First-principles data

## SnF₄(001) covered by Ag₂ZnSiS₄(010)
r²SCAN+rVV10 with HSE06 band edges results
VBM of the film relative to the substrate: 4.86 eV
CBM of the film relative to the substrate: 2.30 eV

## TiO₂(100) [P4₂/mnm] covered by monoclinic Al₂O₃(100)
r²SCAN+rVV10 with HSE06 band edges results
VBM of the film relative to the substrate: -0.0346 eV
CBM of the film relative to the substrate: 3.23 eV